SrMgSn2Al (I-4m2) was studied in r2SCAN, where its volume equals 27 Å³/atom. Within MACE-MPA-0 (machine-learned potential), Sc3In3AlN7 (R3m) (remark: without LO-TO splitting) is found to have a highest zone-center phonon frequency of 599 cm-1. ordered AgZnAl0.5Ga0.5Te3 (P1) (at 6 GPa) was studied in HSE06, where its lowest optical phonon at the zone centre (negative if imaginary) equals 22.95 cm⁻¹. Sn2TiSe6 (C2/m) was studied in rVV10, where its volume equals 26 Å³/atom. Mn2Fe2PdPt (P2/m) was studied in HSE06 (remark: not the ground state), where its formation energy equals -0.2 eV/atom. Within HSE06, HfScZnGa (F-43m) is found to have a formation energy of -0.4 eV/atom. Within PBEsol, TiV2CN2 (I4mm) is found to have a lowest optical phonon at the zone centre (negative if imaginary) of 195.5 cm⁻¹. MgCu2SiOTe3 (Cm) was studied in LDA, where its formation energy equals -0.6 eV/atom.